Computed values

| Crystal | Space group | Theory | Remark | Result |
|---|---|---|---|---|
| CuSn intermetallic | P2_1/m | PBEsol | without LO-TO splitting | highest phonon wavenumber at q = 0 (without LO–TO splitting) 199 cm-1 |
| CuPb2P3 (copper lead phosphide) | Imm2 | PBEsol | - | formation energy 0.17 eV atom⁻¹ |
| LaInO3 | P63/mmc | r2SCAN | without LO-TO splitting | highest phonon wavenumber at q = 0 (without LO–TO splitting) 636 cm-1 |
| Sn4Se3Te | Cmmm | HSE12 | - | V/N 28.5 Å³ per atom |